DFT results

- Co5 Cu1 Ni2 (No. 65): DFT (LDA) atomic volume 10.1 Å^3/atom
- C2 Mo1 Si1 (No. 115), at 7.5 GPa: DFT (r2SCAN) volumetric strain -3.240 %
- Al2 Cd2 O4 Se1 (No. 164): rev-vdW-DF2 formation enthalpy -1.93 eV per atom
- Ag5 Ca4 Sr1 (No. 123), +0.5% biaxial strain in the (001) plane: HISS average DOS within approximately ±0.2 eV of the Fermi level 0.586 states/eV per atom